DFT results

Formula	Space group	System	Method	Remark	Calculated band-gap energy [eV]	experiment
IrNiPd4	Amm2	(001) biaxial strain, ε = -1.5%	PBEsol+DMFT	-	0.0	-
hexagonal ZnSe	-	uniaxially strained by -0.75% along [1-100]	GW (G0W0@HSE06)	-	2.9	unstrained ZnSe (wurtzite, P63mc): band gap 2.8 eV (0 K, direct)
stannite Cu2CdSnS4	I-42m	-	HSE06 hybrid DFT	-	1.2	band gap 1.4 eV (tetragonal)
CaYPd5AsP	P4mm	-	r²SCAN-L	-	0.0	-
Ba3ScAlO6	Cmcm	-	HSE06 hybrid DFT	-	3.2	-
Ba2Ge2AsP3	C2	-	M11	-	4.7	-
Fr5BrClI3	P1	Cm order with 42% unlike pairs	r²SCANh	-	4.6	-
TiTaNbCo	F-43m	-	r2SCAN meta-GGA	-	0.0	-
Ba2MnNbO6	Fm-3m	non-spin-polarized	HSE06 hybrid DFT	-	0.0	-
YCuSTe	R-3m	-	r²SCAN+rVV10	-	1.1	-
FeCo3Si2	C2/m	at 2.5 GPa	HSE12s	-	0.0	-
La3MnAlS7	P63	spins alternating (0001) planes	HSE06 hybrid DFT	-	3.0	-
MgHg4S5	P3m1	-3% uniaxial strain along [1-100], other dimensions held	HSE06 hybrid DFT	-	0.7	-
AuSO4	I-4	-	rMS-RPBEl	doubtful: it relaxed to a cell whose proportions differ from the given one's by over 8%	0.0	-
L10 PtFe	-	-	DFT (PBEsol)	not the ground state	0.0	-
EuSrTi2O6	I-42m	at 6 GPa	r2SCAN meta-GGA	-	0.0	-
Ag2TeCl6	R3	R3 ordering, 33% unlike pairs	HSE06+D3(BJ)	doubtful: a label or description may not fit the structure that was computed	2.0	-
CdAt2	I-42d	-	HSE06 hybrid DFT	-	2.5	-
Nb7Mo	P4/mmm	(110) biaxial strain, ε = +0.75%	HSE06 hybrid DFT	-	0.0	-
Na2VS2F	C2/m	under +3.38% shear between [010] and [100]	HSE06 hybrid DFT	doubtful	1.6	-
CuRh5Al9	R3	at 6 GPa	DFT (PBEsol)	-	0.0	-
KAg3ZrSe2S2	Cmm2	(001) biaxial strain, ε = +3%	HSE06 hybrid DFT	-	2.1	-
Zn4SiGe3O12	Cm	(010) biaxial strain, ε = +2%	HSE06 hybrid DFT	-	4.7	-
BaCr2O4	Imma	-	DFT (PBEsol)	not the ground state	1.3	-